HSE gives Co in an interstitial position (Coᵢ) in corundum (alumina) (charge 0, spin 1/2, about C1 symmetry, nucleus: O with 4 Al at 1.89 to 2.00 Å, 2.37 Å from the atom with the most spin) (remark: this charge is never the stable one) a p-orbital spin population in the atom's PAW sphere of 0.015 electrons.
HSE predicts that a Ta–Sc defect pair (TaHf–ScHf) in ferroelectric orthorhombic hafnium oxide (charge +1, spin 1/2, about C1 symmetry, nucleus: O with 3 Hf at 2.04 to 2.15 Å, 2.75 Å from the atom with the most spin) (remark: the electron may be partly the host's own) has a p-orbital spin population in the atom's PAW sphere of 0.023 electrons.
HSE gives an Y–Al defect pair (YZr–AlHf) in HZO (HfZrO₄) (No. 7) (polar orthorhombic phase, Hf and Zr in alternate (001) planes, charge -1, spin 1/2, about C1 symmetry, nucleus: O with 1 Al at 1.98 Å, 1 Hf at 2.05 Å and 1 Zr at 2.21 Å, 2.47 Å from the atom with the most spin) (remark: this charge is never the stable one) a p-orbital spin population in the atom's PAW sphere of 0.093 electrons.